Formula & Space group & Functional & Volume [Å³/atom] \\
\hline
BaWN$_{3}$ & P1, #1 & r²SCAN & 16.9 \\